Formula & Space group & System & Theory & Result \\
\hline
Ba$_2$CuMoO$_6$ & Cmc2$_1$ & - & r2SCAN+U & shear modulus 56 GPa; Young's modulus (Y) 144 GPa \\
HfTi$_3$Ir$_4$GeSb$_3$ & R3m & spin-orbit: if heavy & the Boltzmann equation for a metal (r2SCAN, scaled by Ziman's formula, with PBEsol's spin-orbit correction) & Ziman resistivity ρ$_e$-ph at T = 77 K (r²SCAN plus SOC correction, if any) 23.43 micro-ohm cm \\
Gd2MnN2 & I4/mmm & double counting: following, bands: r2scan, kelvin: 600 & r2SCAN+DMFT at 600 K, paramagnetic, with an assumed rate for phonons & DMFT resistivity at 600 K 171 micro-ohm cm; Seebeck coefficient S at T = 600 K from dynamical mean-field theory 18 μV/K \\
copper ditelluride & P$\bar{3}$m1 & (01$\bar{1}$1) surface plane & r2SCAN+rVV10 & surface energy γ 0.38 J/m^2 \\
WTe$_9$O$_{30}$ & R$\bar{3}$ & temperature: 300 & Boltzmann equation in the hybrid HSE06 & average lattice thermal conductivity at 300 K (HSE06) 34.1 W m⁻¹ K⁻¹; κ$_L$ along the lowest-κ direction at 300 K (HSE06, BTE) 29.51 W m⁻¹ K⁻¹; κ$_L$ anisotropy (max/min) at 300 K from the HSE06 phonon BTE 1.46; mean ratio of phonon linewidth to phonon frequency at 300 K from the Boltzmann equation with HSE06 force constants 0.80 % \\
Ti$_2$MoC$_2$ & C2/m & - & r2SCAN & V/N 11.8 Å3/atom \\
Nb$_9$Ge$_2$Sb & P$\bar{3}$c1 & (10$\bar{1}$1) surface plane & r2SCAN & surface energy γ 2.19 J/m^2 \\
TiAl$_9$ & Cmmm & (131) surface plane & r2SCAN & work function Φ 4.19 eV \\
Na$_3$Li$_2$Cu$_3$Ti$_4$O$_{12}$ & P$\bar{1}$ & - & r2SCAN+U & static dielectric constant ε$_0$ 20.9 \\
lithium ozonide & Imm2 & - & r2SCAN, with HSE06's ε∞ & frequency of the highest optical mode at the Γ point (LO–TO splitting included) 1103 cm-1; inverse effective dielectric constant (1/ε$_∞$ − 1/ε_0) 0.222 \\
KNa$_5$AlAs$_3$ & P$\bar{1}$ & - & r2SCAN & formation energy from the elements -0.61 eV/atom \\
MgZn$_2$As$_2$ & P$\bar{3}$m1 & temperature: 600, bands: hse06, carriers: electrons, doping: 19 & strained cells' stresses (r2SCAN) & longitudinal elastic constant c$_l$ (input to AMSET) 118 GPa \\